Calculated properties

TiTaNbRh (space group F-43m)
functional: hybrid DFT (HSE06)
remark: doubtful: it includes the strain energy of another functional's geometry
energy of formation: -0.40 eV per atom

Ti5Ni5Ge6 (space group Pm), neutral Ge-on-Ni antisite (site 2 of 4), 32-atom cell, from the pure elements
functional: PET-OMat-S (machine-learned potential)
defect formation energy: 0.44 eV

TiAuAl (space group Cmcm)
functional: WC
remark: doubtful: the average over energy may be far from the value at the Fermi level itself, and can even change the other way
density of states within about 0.4 eV of the Fermi level: 0.858 states/eV per atom

Ti₄GaGeN₂ (space group P-6m2), (11-20) facet, film thickness 4.5 Å
functional: hybrid DFT (HSE06)
work function: 3.40 eV

CaRuIrSi₂ (space group I-4m2), (100) facet, film thickness 4.1 Å
functional: v2-sregTM
density of states within about 0.2 eV of the Fermi level: 0.665 states/eV per atom

SnPt2Se6 (space group P-31m)
functional: MVS
mean electron mass: 0.60 electron masses

NiPt₃Ag₂Cu₂Al₈ (space group Fmm2)
functional: PET-OMat-S (machine-learned potential)
energy of formation: -0.41 eV per atom

Hf3Zr3TiN8 (space group R-3m), neutral C interstitial, 60-atom cell, from the pure elements
functional: PET-OMAD-S (machine-learned potential)
defect formation energy: 3.53 eV